DFT results

GaInO4Zn in R3m, Hf-for-Ga substitution; r2SCAN with HSE06 band edges (remark: a further charge may be stable; this method missed its lab check); highest thermodynamically stable charge state 1 e; lowest stable charge state 0.00 e
diamond cubic Si in Fd-3m, As on Si's site; r2SCAN with HSE06 band edges (remark: a further charge may be stable; this method missed its lab check); highest thermodynamically stable charge state 1 e; lowest stable charge state 0.00 e
α-quartz O2Si in P3_221, interstitial H atom; HSE06 hybrid DFT; highest thermodynamically stable charge state 1 e; lowest stable charge state -1 e
GeSi3 in P-4m2, Rh on Si's site, an ordered alloy, on the 1c site with 4 Si neighbours at a mean 2.36 Å; HSE06 hybrid DFT (remark: this method missed its lab check); highest thermodynamically stable charge state 1 e; lowest stable charge state -1 e
zinc-blende GaP in F-43m, interstitial N; DD-RSH-CAM (remark: a lower state may be missing; this method missed its lab check); highest thermodynamically stable charge state 1 e; lowest stable charge state -1 e
2H-Se2W, Ni-for-W substitution; r2SCAN+rVV10 with HSE06 band edges (remark: a further charge may be stable; this method missed its lab check); highest thermodynamically stable charge state 1 e
cubic AsB in F-43m, Co-for-B substitution; r2SCAN with HSE06 band edges (remark: this method missed its lab check); highest thermodynamically stable charge state 1 e; lowest stable charge state -1 e
monoclinic HfO2, Mo-for-Hf substitution; r2SCAN with HSE06 band edges (remark: a further charge may be stable); highest thermodynamically stable charge state 2 e